Computed values

When La3SiI5 (001) (No. 2) (9.1 Å film) is calculated with DFT-r2SCAN, the conduction band minimum below the vacuum level is 3.31 eV.
When GeSiN2O (010) (No. 9) (8.4 Å film) is calculated with HSE06@PBE, the conduction band minimum below the vacuum level is 3.68 eV.
When a sheet of Hf3ZrS8 (P2/m) (2 layers) is calculated with rev-vdW-DF2, the conduction band minimum below the vacuum level is 5.48 eV.
When an atomically thin sheet of 3R-MoSSe (No. 160) (1 layer) is calculated with PBE+D3(BJ) (remark: doubtful), the conduction band minimum below the vacuum level is 4.35 eV.
We ran r2SCAN+D4 on NaHS (010) (No. 11) (9.0 Å film) and found that its conduction band minimum below the vacuum level is 1.82 eV.
When Na2CuInP2 (001) (No. 115) (14.2 Å film) is calculated with DFT-PBE, the conduction band minimum below the vacuum level is 2.14 eV.
We ran PW91 on LaSi2TaO8 (100) (No. 119) (6.9 Å film) and found that its conduction band minimum below the vacuum level is 4.04 eV.
We ran DFT-PBE on MgSiO3 (100) (No. 12) (20.7 Å film) and found that its conduction band minimum below the vacuum level is 3.19 eV.
When SrCaSbI (110) (No. 123) (9.9 Å film) is calculated with HSE06+D4, the conduction band minimum below the vacuum level is 2.81 eV.
When an atomically thin sheet of PbSb2Te4 is calculated with DFT-PBEsol, the conduction band minimum below the vacuum level is 4.36 eV.
We ran DFT-PBEsol on BeCd2SSe2 (010) (No. 44) (18.4 Å film) and found that its conduction band minimum below the vacuum level is 4.27 eV.
When the (010) surface of AuLiTe4 (P2/c) (8.8 Å film) is calculated with DFT-PBEsol, the conduction band minimum below the vacuum level is 3.65 eV.
When wurtzite BP (10-10) (11.0 Å film) is calculated with rSCAN, the conduction band minimum below the vacuum level is 4.51 eV.
When zincblende AlAs (110) (4.1 Å film) is calculated with DFT-PBE, the conduction band minimum below the vacuum level is 3.68 eV. In experiments on AlAs (F-43m), the electron affinity is 3.5 eV (300 K).
When an atomically thin sheet of NaLiNb2Br12 (No. 7) (2 layers) is calculated with HSE06@PBE (remark: doubtful), the conduction band minimum below the vacuum level is 4.58 eV.
We ran DFT-PBE on tetragonal LaOCl (100) (No. 129) (8.1 Å film) and found that its conduction band minimum below the vacuum level is 1.21 eV.
When scheelite-type ZrGeO4 (001) (5.3 Å film) is calculated with DFT (LDA), the conduction band minimum below the vacuum level is 4.18 eV.
We ran DFT-PBEsol on 2H-Si0.5Ge0.5 (10-10) (10.1 Å film, hydrogen-capped) and found that its conduction band minimum below the vacuum level is 3.64 eV.
We ran DFT (LDA) on an atomically thin sheet of ordered MoS1.5Se0.5 (No. 6) (1 layer) (remark: doubtful) and found that its conduction band minimum below the vacuum level is 3.85 eV.
When zincblende HgSe (110) (No. 216) (8.7 Å film) is calculated with DFT-r2SCAN, the conduction band minimum below the vacuum level is 4.71 eV.
When ordered Ge0.5Si0.5O2 (110) (No. 20) (5.0 Å film) is calculated with vdW-DF-cx, the conduction band minimum below the vacuum level is 3.95 eV.
When an atomically thin sheet of GeSb2Te4 (No. 160) (2 layers) is calculated with r2SCAN+rVV10 (remark: doubtful), the conduction band minimum below the vacuum level is 5.16 eV.
When the (100) surface of HfO2 (P42/nmc) (10.7 Å film) is calculated with PBE0@PBE, the conduction band minimum below the vacuum level is 1.00 eV. In the lab, HfO2 (phase not stated) shows an electron affinity of 2.5 eV.
We ran PBE+D3(BJ) on the (11-20) surface of Li2SnN2 (P-3m1) (9.8 Å film) and found that its conduction band minimum below the vacuum level is 3.51 eV.